{"compound": "amorphous InGaZnO₄ cooled from the melt at 270 K/ps", "system": "In atom (with a share of the trapped electrons; neighbours O at 2.09, 2.22, 2.27, 2.39 and 2.43 Å; nearest metal In at 2.84 Å; 3.17 Å from the defect) at interstitial H (charge -1; as a hydroxyl; nearest metals Ga at 2.3 Å, Ga at 2.3 Å, Zn at 2.4 Å, Zn at 2.5 Å and In at 3.2 Å)", "method": "r2SCAN ΔSCF", "remark": "not checked against measurements; a learned potential made the glass; metals trap two of the electrons, and in HSE06 such forms are almost never as stable as charge +1; includes a lasting rearrangement of the glass; without the cell's charged background, about 0.2 eV higher per unit of positive charge", "core-electron binding energy shift ΔCEBE of In 3d from the In mean in the defect-free film [eV]": -0.23}